Calculated properties

[r²SCAN+rVV10] TlInS [P31m], (10-10) surface (remark: on (10−10), next to In): activation energy for CO2 dissociation from the gas phase (this run's DFT functional) = 1.528 eV, activation energy for CO2* dissociation (this run's DFT functional) = 1.83 eV, transition-state energy for CO2 dissociation with the trial's functional = 1.53 eV